Calculated properties

- [GeCl6]²⁻ in aqueous solution, octahedral, singlet: B3LYP-D4/C-PCM with 12 explicit outer waters mean bond length from Ge to Cl 2.342 Å, number of hydrogen bonds donated to the outer waters 0.00, number of hydrogen bonds accepted from the outer waters 8